DFT results

formula  case  functional  remark  result
a single Au adatom on Ta(110) under 3% of biaxial compression  -  r2SCAN+rVV10  -  d_min(adatom–Ta) at the lowest-energy adsorption site 2.67 Å; Δz from the clean surface's topmost atom, at the most stable binding site 2.06 Å; Bader charge at the preferred adsorption site -0.71 e; abs(m_s) of the adatom from Hirshfeld partitioning, lowest-energy adsorption site 0.00 μB
amorphous ternary oxide containing indium and zinc in a mole ratio of 1 to 2  O atom (bonded to 2 In and 2 Zn at 1.90 to 2.27 Å), undefected host, quenched structure no. 7  LAK on r2SCAN geometries  such values missed their lab check; a learned potential made the glass  oxygen-17 quadrupolar coupling C_Q 1.37 MHz